[r²SCAN+rVV10] α-In2Se3-structured In2Te3 bilayer, face to face through the fourfold sides, AcBbA BcCaB → AcBbA CaAbC sliding, stacking sequence read from the bottom up, capital letters denote anions (remark: not checked against measurements; a layer's own planes slip at some shifts, so it may keep its form only by symmetry): line energy of a shear domain wall in the Frenkel-Kontorova model = 0.651 eV/nm, EDW (tensile wall, FK model) = 1.175 eV/nm, tensile soliton width (Frenkel-Kontorova model) = 6.51 nm
[DFT-LDA] P-stacked bilayer of GaSe-type GaTe on the sliding path AbbA/BccB → AbbA/CaaC, stacking sequence read from the bottom up, capital letters denote anions (remark: not checked against measurements): line energy of a shear domain wall in the Frenkel-Kontorova model = 0.786 eV/nm, EDW (tensile wall, FK model) = 1.265 eV/nm, tensile soliton width (Frenkel-Kontorova model) = 5.87 nm